DFT results

Calculations on cleavage along a (101̄0) plane doped with Cr at Ta sites in TaN in No. 187 (WC structure type, 2.95 Cr/nm² = 1 per 4 primitive 2D cells, no net cell charge, interplanar spacing at the cut 1.70 Å, terminations N and Ta on the two faces) with r²SCAN (remark: r2SCAN probably overstates the clean faces' magnetism) yield an unrelaxed E_sep (opening δ = 0.25 Å) of 0.586 J/m2, an unrelaxed E_sep (opening δ = 0.45 Å) of 1.511 J/m2, an unrelaxed E_sep (opening δ = 0.52 Å) of 1.864 J/m2, an unrelaxed E_sep (opening δ = 0.65 Å) of 2.517 J/m2, an unrelaxed E_sep (opening δ = 0.9 Å) of 3.660 J/m2 and an unrelaxed E_sep (opening δ = 1.4 Å) of 4.964 J/m2.